1. BaPbHf2O6 (Pmm2): DFT (PBEsol) (remark: without LO-TO splitting) highest phonon wavenumber at q = 0 (without LO–TO splitting) 741 1/cm